With DFT (r2SCAN), we obtain for AsLuO6Sr2 (Fm-3m, no. 225) a mean electronic relative permittivity of 3.871, a long-wavelength refractive index (mean over directions) of 1.968 and a birefringence (extraordinary less ordinary index) of 0.000.
With DFT (PBEsol), we obtain for Al2Ga2N7Sc3 (R-3m, no. 166) (remark: doubtful) a mean electronic relative permittivity of 9.264 and a long-wavelength refractive index (mean over directions) of 3.044.
Calculations on Cs2HgPbS4 (C2, no. 5) with AK13 yield a mean electronic relative permittivity of 4.454 and a long-wavelength refractive index (mean over directions) of 2.111.
Calculations on CdGeO4SnZn (Pm, no. 6) (shear strain of +4.5% between the [010] and [001] directions) with DFT (PBEsol) (remark: doubtful) yield a mean electronic relative permittivity of 10.64 and a long-wavelength refractive index (mean over directions) of 3.261.